Crystal & Space group & Case & Method & Remark & Result \\
\hline
lithium orthotantalate & C2/m, monoclinic & biaxially strained by +2% in the (001) plane & r2SCAN & doubtful: two programs disagree under PBEsol & lowest optical phonon at the zone centre (negative if imaginary) 61.46 cm⁻¹ \\
hafnium triselenide & P2$_1$/m, monoclinic & uniaxially strained by +0.75% along [010] & r2SCAN+D3(BJ) & - & lowest optical phonon at the zone centre (negative if imaginary) 48.89 cm⁻¹ \\
lanthanum ditelluride & C2/m, monoclinic & uniaxially strained by +1.5% along [100] & PBEsol & - & lowest optical phonon at the zone centre (negative if imaginary) 38.95 cm⁻¹ \\
TaPdTe$_3$S & Cm, monoclinic & same cell size and shape as PtPdTe$_3$S & r2SCAN+D3(BJ) & - & lowest optical phonon at the zone centre (negative if imaginary) 50.30 cm⁻¹ \\
hexagonal diamond Sn & P63/mmc & -1% biaxial strain in the (0001) plane & PBEsol & - & lowest optical phonon at the zone centre (negative if imaginary) 25.88 cm⁻¹ \\
LaInSe$_2$ & Pmn2$_1$, orthorhombic & - & HISS & - & lowest optical phonon at the zone centre (negative if imaginary) 39.75 cm⁻¹ \\
Au$_2$HPS$_4$ & P1, triclinic & biaxially strained by +3% in the (001) plane & PBEsol & - & lowest optical phonon at the zone centre (negative if imaginary) 42.68 cm⁻¹; mean electronic relative permittivity 5.874; long-wavelength refractive index (mean over directions) 2.424 \\
Fe2Co & I4/mmm & - & MEAM (force field) & - & lowest optical phonon at the zone centre (negative if imaginary) 256.0 cm⁻¹ \\
PdTl$_2$Br$_6$ & Fm$\bar{3}$m, cubic & - & BLYP & - & lowest optical phonon at the zone centre (negative if imaginary) -26.80 cm⁻¹ \\
GeSiO$_3$ & R$\bar{3}$, rhombohedral & - & r2SCAN & - & lowest optical phonon at the zone centre (negative if imaginary) 156.6 cm⁻¹ \\
TiNbVW & F$\bar{4}$3m, cubic & - & vdW-DF3-opt2 & - & lowest optical phonon at the zone centre (negative if imaginary) 164.6 cm⁻¹ \\
TaMo$_5$Ir$_2$ & P$\bar{4}$m2, tetragonal & - & MACE-MPA-0 (machine-learned potential) & - & lowest optical phonon at the zone centre (negative if imaginary) 49.85 cm⁻¹ \\